Formula, Space group, Case, Theory, Remark, Result
diamond cubic Si, Fd-3m, "Se on Si's site next to interstitial O, charge +1, Cs symmetry, local vibrational mode: the highest of 2, an asymmetric Si-O-Si stretch", r2SCAN, -, isotopic shift in harmonic frequency when the defect's ¹⁶O is replaced by ¹⁸O -50.4 1/cm
3C-carborundum, "F-43m, #216", H_{C} defect, HSE06, -, (+1/+3) CTL above the VBM 0.89 eV; (+1/+3) CTL below the CBM 1.34 eV; (0/+1) CTL above the VBM 2.04 eV; (0/+1) CTL below the CBM 0.18 eV
amorphous In-Ga-Zn oxide (In:Ga:Zn = 2:1:1), -, "O atom (bonded to 3 In at 2.07 to 2.12 Å), defect-free, quenched sample 4", r2SCAN, such values missed their lab check; a learned potential made the glass, ¹⁷O quadrupolar coupling constant C_Q -3.71 MHz; asymmetry ηQ of the quadrupole coupling tensor 0.85
intermediate in the aqueous cleavage of the Si-H bond of SiH(SiH3)2-H (a cluster model of silicon) by water, -, "4 further explicit waters, in pure water, associative path; at this point: adduct", B3LYP-D4/C-PCM, -, Si–H distance to the leaving group 1.591 Å; d(Si–O) of the new bond 1.927 Å; ∠(new ligand–central atom–leaving group) 178 degrees